When a lead atom occupying an indium lattice site in La3InO6 in Cmc21 (1-in-4 replacement) is calculated with DFT (PBEsol), the M_tot per cell is 1 μB and the maximum local spin moment is 0.252 μB.

When In3Ga2As2Sb3 in R3m is calculated with PET-OMat-S (machine-learned potential), the Hill shear modulus is 23.00 GPa, the E_Hill is 58.61 GPa, the C11 is 78.30 GPa, the C12 is 28.48 GPa, the C13 is 22.32 GPa and the C33 is 85.96 GPa.

We ran DFT (PBEsol) on a germanium atom occupying an arsenic lattice site in RuPdAs in F-43m (1-in-16 replacement) and found that its ΔE_sub is 0.04 eV.

We ran DFT-LDA on a neutral phosphorus-on-aluminum antisite (site 1 of 2) in Ga4Al3P7 in Imm2 (pure-element reservoirs, 28-atom supercell) (remark: doubtful: it includes the strain energy of another functional's geometry) and found that its E_f is 3.04 eV.

When a neutral chlorine vacancy in NbSe2ICl in P-1 (supercell of 30 atoms) is calculated with HSE06+D3(BJ), the calculated largest gap near E_F is 1.283 eV, the calculated occupied-unoccupied gap is 1.283 eV, the M_tot per cell is 1 μB and the maximum local spin moment is 0.813 μB.

We ran DFT (PBEsol) on Mn2CuAs2O8 in P-1 and found that its net magnetic moment μ is 0.69 μB per atom.

When the PtAuAg2(11-20) surface in P-6m2 (4.2-Å-thick slab) is calculated with DFT (PBEsol), the workfunction is 4.90 eV.

We ran MS2 on MgPb3Sn2Se6 in P3m1 (remark: doubtful: it includes the strain energy of another functional's geometry) and found that its formation energy is -0.59 eV/atom.